Simulation summary

According to PBE, a Pb dopant on a Pt site (PbPt) (next to 3 Fe, 1 Mo and 4 Sn) in Fe1 Mo1 Pt2 Sn2 in No. 160 (1 of 8 replaced) has a density of states N(E) averaged over approximately EF ± 0.4 eV of 0.915 states/eV per atom, a spin polarization near the Fermi level of -11.24 %, a net μ_spin per cell of 20.34 μB and a maximum atom-resolved spin moment of 3.171 μB.

According to RPBE, Mo3Ir in Pm-3n has a density of states N(E) averaged over approximately EF ± 0.4 eV of 1.079 states/eV per atom.

At the PBEsol level, the neutral H interstitial (Hᵢ) in Au1 Hf2 in No. 139 (biaxial ε∥ = -0.75% on (001), 27 atoms/cell) shows a density of states N(E) averaged over approximately EF ± 0.4 eV of 0.511 states/eV per atom.

According to GFN1-xTB (tight binding), a neutral vacant Nb site (VNb) in a sheet of niobium disulfide (calculated in a cell of 36 atoms) has a density of states N(E) averaged over approximately EF ± 0.4 eV of 0.933 states/eV per atom.

At the r2SCAN level, Nb1 S4 Sn1 in No. 156 shows a density of states N(E) averaged over approximately EF ± 0.4 eV of 0.313 states/eV per atom.

At the r2SCAN level, a neutral Ge vacancy (next to 3 Si and 1 Sn) in Sn2GeSi in P3m1 (32-atom cell) shows a density of states N(E) averaged over approximately EF ± 0.4 eV of 0.198 states/eV per atom.

According to r2SCAN, a B dopant on an O site (BO) (4-fold site) in F1 K1 Nb4 O5 in No. 123 (10% B doping) has a density of states N(E) averaged over approximately EF ± 0.4 eV of 0.297 states/eV per atom.

According to PBEsol, Mo1 Se4 Ta1 in No. 187 has a density of states N(E) averaged over approximately EF ± 0.4 eV of 0.369 states/eV per atom.